(101) face of α-cristobalite (SiO2) bearing 4.9 single silanols (≡Si–OH) per square nanometre, reaction O-H* + Pd(acac)2 → O-Pd(acac)* + Hacac (first ligand exchange), simulation cell of area 1.63 nm² by HSE06-D3(BJ)//r2SCAN+rVV10 -> calculated gap of the thin slab with its surface states (before the step) 7.75 eV, highest occupied level of the slab (before the step, relative to vacuum) -9.20 eV, lowest unoccupied level of the slab (before the step, relative to vacuum) -1.44 eV, calculated gap of the thin slab with its surface states (at the transition state) 3.34 eV, calculated gap of the thin slab with its surface states (after the step, with any gaseous product gone) 3.01 eV, highest occupied level of the slab (after the step, with any gaseous product gone, relative to vacuum) -6.54 eV
amorphous Si3N4 with 4.3 NH2 and 4.3 NH per nm², etch step (*N)2(*NH)Si(NH2) + HF(g) + H2O(g) → (*N)(*NH)SiF(NH2) + *NH + H2O(g) (HF breaking the Si-N back bond (to *N), with H2O as the proton's relay), at the Si that starts bonded to N at 1.71, N at 1.71, N at 1.81 and N at 1.85 Å, whose 1.81 Å bond breaks, 1.16 nm² cell by HSE06-D3(BJ)//r2SCAN+rVV10 (remark: its edge-sharing tetrahedra may be unusually reactive; one patch of a glass that a learned potential made; one site of one small amorphous model; the surface is metastable, as it has a lower form) -> calculated gap of the thin slab with its surface states (after the step, with any gaseous product gone) 4.36 eV, highest occupied level of the slab (after the step, with any gaseous product gone, relative to vacuum) -5.30 eV, lowest unoccupied level of the slab (after the step, with any gaseous product gone, relative to vacuum) -0.94 eV
(100) silicon with a 2×1 dimer reconstruction and every dimer atom singly Cl-terminated, etch step (*Si)SiCl3 + H2O(g) → *SiH + SiCl3(OH)(g) (H2O breaking the last Si-Si back bond; once the site has reacted with 2 Cl2), in-plane cell area of 1.18 nm² by HSE06-D3(BJ)//r2SCAN+rVV10 (remark: includes the strain of a crowded layer; its k-points omit Γ, so the gap may be too wide) -> calculated gap of the thin slab with its surface states (before the step) 2.12 eV, highest occupied level of the slab (before the step, relative to vacuum) -6.62 eV, lowest unoccupied level of the slab (before the step, relative to vacuum) -4.51 eV
Ge(110), with one H on each top Ge atom, etch step (*Ge)(*GeH)2Ge• + SF4(g) → (*Ge)(*GeH)2GeF + SF3(g) (the dangling bond taking F from SF4), 1.36 nm² cell by HSE06-D3(BJ)//r2SCAN+rVV10 (remark: its k-points omit Γ, so the gap may be too wide) -> calculated gap of the thin slab with its surface states (before the step) 1.14 eV, highest occupied level of the slab (before the step, relative to vacuum) -5.04 eV, lowest unoccupied level of the slab (before the step, relative to vacuum) -3.90 eV, calculated gap of the thin slab with its surface states (at the transition state) 1.22 eV
hydroxylated α-Al2O3(0001), with 15.3 bridging OH per nm², reaction O-H* + Cu(hfac)(vtms) → O-Cu(vtms)* + Hhfac (first ligand exchange; vtms = vinyltrimethylsilane), 1.37 nm² cell by HSE06-D3(BJ)//r2SCAN+rVV10 -> calculated gap of the thin slab with its surface states (before the step) 5.65 eV, highest occupied level of the slab (before the step, relative to vacuum) -6.32 eV, lowest unoccupied level of the slab (before the step, relative to vacuum) -0.68 eV, calculated gap of the thin slab with its surface states (after the step, with any gaseous product gone) 4.73 eV, highest occupied level of the slab (after the step, with any gaseous product gone, relative to vacuum) -5.59 eV, lowest unoccupied level of the slab (after the step, with any gaseous product gone, relative to vacuum) -0.86 eV
hydroxylated m-HfO2(-111) (2.3 terminal OH, 2.3 bridging OH and 2.3 H2O nm⁻²), reaction O-H* + TiCl4 → O-TiCl3* + HCl (first ligand exchange), simulation cell of area 1.31 nm² by r2SCAN+rVV10 -> calculated gap of the thin slab with its surface states (before the step) 4.82 eV